Simulation summary

## MoW7 (C2/m), +2.4% biaxial strain in the (001) plane
GFN1-xTB (tight binding) results
V/N: 18 Å³/atom

## MnFe2Pt4Ni5 (Pmmm)
PBEsol results
unit-cell edge length a: 3.640 Å
b lattice parameter: 3.703 Å
lattice parameter c: 11.07 Å
D_calc: 13.81 g/cc
average nearest-neighbor distance: 2.551 Å

## YIn2ScN4 (P3m1)
PBE results
V/N: 16 Å³/atom

## MoNiP2 (P63/mmc), +1.2% uniaxial strain along [0001]
PBE results
V/N: 14 Å³/atom